Calculated properties

With GGA-PBEsol, we obtain for ZrSi2O6 [C222] (-3% biaxial strain in the (100) plane) (remark: doubtful) a hole mass (harmonic mean over directions) of 2.259 m_e.
With WC, we obtain for LaYAl2O6 [P3m1] (remark: doubtful) a hole mass (harmonic mean over directions) of 1.696 m_e.
With r²SCAN, we obtain for a nanosheet of ZnSn3O4 a hole mass (harmonic mean over directions) of 4.969 m_e.
With PBE+D3(BJ), we obtain for bismuth(III) iodide [P-3] (+3.6% biaxial strain in the (0001) plane) a hole mass (harmonic mean over directions) of 3.182 m_e, an energy relative to the unstrained cell of 8.032 meV/atom and a mean in-plane stress, positive in tension of 0.732 GPa.